At the r²SCAN level, In3GaP4 (space group P-43m) (remark: without LO-TO splitting) shows a highest zone-center phonon frequency of 335 cm-1.

At the r²SCAN level, GaWCN (space group P3m1, trigonal) shows a volume of 12 Å³/atom.

At the GGA-PBEsol level, AgSbO2 (space group Pnma, orthorhombic) (remark: without LO-TO splitting) shows a highest zone-center phonon frequency of 556 cm-1.

Measurements on unstrained ZnS (phase not stated) find a static permittivity of 8.37 (single crystal). According to GGA-PBEsol, 15R-ZnS ((0001)-plane biaxial strain: -0.8%) has a static dielectric constant of 9.

According to r²SCAN, Ta2TiNi6Al3 (space group Immm, orthorhombic) has a volume of 13 Å³/atom.

At the SevenNet-0 (machine-learned potential) level, Y2RuTe (space group R-3m) shows a shear modulus (Hill average) of 16.83 GPa, a Young's modulus (Hill average) of 45.91 GPa, an elastic constant C11 of 69.08 GPa, an elastic constant C12 of 39.21 GPa, an elastic constant C13 of 50.67 GPa and an elastic constant C33 of 110.6 GPa.

According to rVV10, TiMo3S2Se6 (space group P3m1) has a bulk modulus of 49 GPa.

According to EAM (force field), W3CuAl2 (space group P2/m, monoclinic) has a lowest optical phonon at the zone centre (negative if imaginary) of -47.87 cm⁻¹.

According to LDA, ordered Mo0.25W0.75Se2 (space group P-6m2, hexagonal) has a calculated band gap of 1.3 eV.

According to GGA-PBEsol, ordered Cs0.5Rb0.5PbI3 (space group Pmn21, orthorhombic) has a density of 5.410 g/cm³, a mean distance to the nearest neighbour of 3.285 Å, a lattice constant a of 4.744 Å, a lattice constant b of 10.34 Å, a lattice constant c of 17.45 Å and a mean distance from Cs to its 9 nearest neighbours of 3.928 Å.

According to r²SCAN, CaZn3W4O16 (space group P2, monoclinic) has a static dielectric constant of 18.

At the PET-OMat-S (machine-learned potential) level, MgPbTi2O6 (space group Pmm2, orthorhombic) (remark: without LO-TO splitting) shows a highest zone-center phonon frequency of 796 cm-1.

At the HSE level, PbSe2 (space group Pa-3) (-1.2% biaxial strain in the (111) plane) (remark: without LO-TO splitting) shows a highest zone-center phonon frequency of 283 cm-1.

At the SCAN+rVV10 level, ordered LaZnGe0.5Sn0.5 (space group P-6m2, hexagonal) shows a formation energy of -0.8 eV/atom.

According to r²SCAN, Ga2Al2BAs5 (space group R3m, rhombohedral) ((10-10)-plane biaxial strain: +0.5%) has a volume of 21 Å³/atom.

At the PET-OMAD-S+D3(BJ) (machine-learned potential) level, Al3PAs2 (space group P63mc, hexagonal) shows a formation energy of -0.4 eV/atom.

According to r²SCAN, ordered CuGa0.5Al0.5Se2 (space group I-4, tetragonal) (remark: doubtful) has a static dielectric constant of 10.

According to PBEsol on HSE06 bands+SOC, ordered TiPtGe0.5Si0.5 (space group P-4m2, tetragonal) ((001)-plane biaxial strain: +2.4%) (remark: doubtful: the result may have an error that comes from the set-up or the analysis) has a hole mobility at 300 K (mean over directions) of 101.8 cm²/(V s), a hole mobility at 300 K (in the strained plane, on average) of 89.38 cm²/(V s) and a hole mobility at 300 K (normal to the strained plane) of 126.7 cm²/(V s).

According to HSE, KNbO3 (space group P4mm, tetragonal) (-4.5% strain along [001], no Poisson relaxation) has a calculated smallest direct gap of 3.612 eV.

At the GGA-PBEsol level, stannite-type Cu2CdSnTe4 (uniaxial [001] strain of +0.8%) shows a lowest optical phonon at the zone centre (negative if imaginary) of 42.15 cm⁻¹.

At the GGA-PBEsol level, ordered Rb0.8K0.2H (space group R-3m, rhombohedral) ((0001)-plane biaxial strain: -1%) shows a volume of 25 Å³/atom.

At the GGA-PBEsol level, YAgS2 (space group P3m1, trigonal) (remark: without LO-TO splitting) shows a highest zone-center phonon frequency of 321 cm-1.

According to MS2, AlBP2 (space group P-4m2, tetragonal) has a volume of 16 Å³/atom.

When Nb2Pt (P42/mnm) at ambient pressure is measured, the band gap is 0 eV (a metal, no gap). At the r²SCAN level, Nb2Pt (space group I4/mcm) (at 12 GPa) shows a calculated band gap of 0.0 eV.

At the GGA-PBEsol level, ordered Hg0.75Zn0.25Se0.25Te0.75 (space group Pmm2, orthorhombic) ((001)-plane biaxial strain: +1.6%) shows an energy relative to the unstrained cell of 2.099 meV/atom and a mean in-plane stress, positive in tension of 0.634 GPa.

According to GGA-PBEsol, Ti6AuAs2 (space group P-62m, hexagonal) has a phonon-limited resistivity at 300 K of 47 μΩ cm.

According to HSE, MgAlGaSnAs4 (space group I-4) (at 4 GPa) has a calculated band gap of 1.9 eV.

At the GGA-PBEsol level, MgZnS2 (space group P3m1) (at 4 GPa) (remark: without LO-TO splitting) shows a highest zone-center phonon frequency of 393 cm-1.

At the HISS level, HfAlC2 (space group P4/mmm, tetragonal) (uniaxial [001] strain of -2.4%) shows a calculated band gap of 0.0 eV.

According to HSE, PtCo3 (space group Pm-3m) has a density of states within about 0.2 eV of the Fermi level of 0.386 states/eV per atom, a spin polarisation near the Fermi level of -64.31 % and a largest spin moment on one atom of 2.195 μB.

According to WC, La2InSi (space group P4/mmm, tetragonal) (cell parameters taken from La2InGa) has a density of states within about 0.2 eV of the Fermi level of 1.058 states/eV per atom.

At the GGA-PBEsol level, Ti2WPt (space group Fm-3m, cubic) (remark: doubtful) shows a density of states within about 0.2 eV of the Fermi level of 0.298 states/eV per atom.